## B2 PdAl, (001)-plane biaxial strain: +2.4%, cell clamped out of plane
HISS results
computed band gap: 0.00 eV